DFT results

Hf0.5Zr0.5O2:Ge (6.25 cat%) in the monoclinic P21/c phase, film constrained in plane to the (111) net of the polar phase, biaxially strained by -2%, own lowest-energy orientation, alloy modeled by one Hf15Zr15Ge2O64 SQS by HSE06 on r²SCAN+rVV10 geometries (remark: not checked against measurements; the monoclinic phase is strongly distorted) => energy relative to the polar Pca21 film -52.7 meV per formula unit
P42/nmc tetragonal ZrO2, Sc on 6.25% of cation sites, compensating O vacancies on 1.56% of O sites, film constrained in plane to the (001) net of the polar phase, biaxially strained by -2%, own lowest-energy orientation, alloy modeled by one Zr30Sc2O63 SQS by DFT-LDA (remark: the same calculation in r2SCAN+rVV10 missed its lab check) => energy relative to the polar Pca21 film -24.3 meV per formula unit